rearranged form of amorphous SiO2 with F, one impact of a neutral 50 eV Ar atom, incident at 30° from the normal, on a line that passes 1.24 Å from O 2.6 Å below the top and 1.90 Å from Si 4.0 Å below the top, slab at 0 K, depths below the host's highest atom, negative above it | r2SCAN molecular dynamics (remark: one trajectory, not a mean; a learned potential made the glass) | potential energy gain after 26.2 fs: 5.22 eV | potential energy gain after 29.8 fs: 7.81 eV | potential energy gain after 45 fs: 6.13 eV | potential energy gain after 65.4 fs: 14.12 eV | potential energy gain after 94.7 fs: 13.17 eV | potential energy gain after 117.7 fs: 12.05 eV
F-Si(100)(2×1) with one Si-F bond on each dimer atom, one impact of a neutral 5 eV H atom, at normal incidence onto a 0 K slab, aimed 0.1 Å from the highest Si, flight line 0.59 Å from F (1.5 Å above the top) and 0.10 Å from Si (at the top), depth below the top host atom, heights above it negative | r2SCAN molecular dynamics (remark: the total energy wasn't well conserved; one trajectory, not a mean) | potential energy gain after 0.3 fs: -0.01 eV | potential energy gain after 2.3 fs: 0.04 eV | potential energy gain after 4.4 fs: 0.38 eV | potential energy gain after 6.6 fs: 1.17 eV | potential energy gain after 9.1 fs: 2.09 eV | potential energy gain after 11.6 fs: 0.69 eV
β-Si3N4(0001) with 6.0 Si-H and 6.0 NH per nm², one impact of a neutral 25 eV Ar atom, incident along the normal, aimed at a point 0.1 Å from the highest Si atom, on a line that passes 0.90 Å from H 1.0 Å above the top and 0.10 Å from Si 0.1 Å below the top, slab at 0 K, depths below the host's highest atom, negative above it | r2SCAN molecular dynamics (remark: one trajectory, not a mean) | potential energy gain after 55.2 fs: 15.36 eV | potential energy gain after 72.6 fs: 14.15 eV | potential energy gain after 89.8 fs: 11.18 eV | potential energy gain after 130.2 fs: 7.30 eV | potential energy gain after 210.8 fs: 4.39 eV
clean (111) surface of copper, one impact of a neutral 25 eV Ne atom, incident at 90° to the surface plane, undeflected path 0.71 Å from one Cu and 1.90 Å from a second, both in the topmost layer, target temperature 0 K, depth increasing inward from the highest host atom | r2SCAN molecular dynamics (remark: the pseudopotentials make the closest collision's repulsion too low; one trajectory, not a mean) | potential energy gain after 36.7 fs: 7.05 eV | potential energy gain after 44.2 fs: 6.79 eV | potential energy gain after 51.3 fs: 6.61 eV | potential energy gain after 65 fs: 8.29 eV | potential energy gain after 71.9 fs: 8.97 eV | potential energy gain after 114.7 fs: 10.66 eV